Calculated properties

Within r2SCAN, the OsGaAl (0001) surface in P3_112, no. 151 is found to have a surface energy of 2.0 J/m².
MgAl2GeAs4 in I-4, no. 82 was studied in r²SCANh, where its volume equals 24 Å³ per atom.
Zn4Sn3O10 in P-1, no. 2 was studied in r2SCAN, where its volume equals 11 Å³ per atom.
Ca4GeSe5 in I4 was studied in HSE06, where its theoretical least direct gap equals 2.97 eV and its theoretical band gap with spin-orbit coupling equals 2.78 eV.
Within r2SCAN, Hf3Co in Cmcm is found to have a root-mean-square Fermi velocity of 1.89 10⁵ m/s, a plasma frequency along a of 2.50 eV, a plasma frequency along b of 1.57 eV and a plasma frequency along c of 2.30 eV.
B1 SiC (wavelength: 633, thickness: 10) was studied in r2SCAN, where its contrast of the reflectance between polarisations at 633 nm equals 0 points.
Within r2SCAN, SrB5C in P4mm is found to have a least plasma energy over polarisations of 4.96 eV, a ratio of the second-greatest to the greatest of the three principal plasma energies of 1, a share of sunlight that a flat surface absorbs of 35 %, a transmittance of daylight through a film 10 nm thick of 92 %, a plasmonic quality −ε1/ε2 at 633 nm of 3.02 and a reflectance at 633 nm of 75 %.
The (01-12) surface of MgNiO3 in R-3 (no spin) was studied in r²SCAN+rVV10, where its surface energy equals 1.6 J/m².
Pa2Fe3Co in Pmna, no. 53 was studied in r2SCAN, where its ratio of the second-greatest to the greatest of the three principal plasma energies equals 0.98, its share of sunlight that a flat surface absorbs equals 37 %, its transmittance of daylight through a film 10 nm thick equals 12 %, its plasmonic quality −ε1/ε2 at 633 nm equals 0.00, its reflectance at 633 nm equals 62 % and its contrast of the reflectance between polarisations at 633 nm equals 2 points.
Within r2SCAN, Sc15Ti16N32 in P-4m2, no. 115 (wavelength: 633, thickness: 10) is found to have a least plasma energy over polarisations of 3.14 eV, a ratio of the second-greatest to the greatest of the three principal plasma energies of 1, a width of the clear window above the lowest plasmon of 0.00 eV, a reflectance at 633 nm of 8 %, a plasmonic quality −ε1/ε2 at 633 nm of 0.00 and a lightness L* of 49.
Within r2SCAN, the CaY2Au6 (001) surface in I4/mmm, no. 139 is found to have a surface energy of 1.1 J/m².
Within r2SCAN, the MnAlSi (110) surface in P4/nmm, no. 129 is found to have a surface energy of 1.6 J/m².